First-principles data

amorphous InGaZnO4 slab bearing 6.9 OH per square nanometer of surface, band of the antisymmetric Si-O stretch of O bonded to Ga and Si (mixed with the Ga-O stretch of O bonded to Ga and Si; one mode per cell) at the reacting site after the step O-H* + O-SiH3* → (O)2SiH2* + H2 (earlier: SiH3(NiPr2) binds at O-H and loses NiPr2 as HNiPr2), cell area 1.2 nm²
functional: GGA-PBEsol
remark: not checked against measurements; one small patch, and a learned potential made the glass; the product may have lower forms
infrared band strength per cell for out-of-plane polarisation: 0.9 km/mol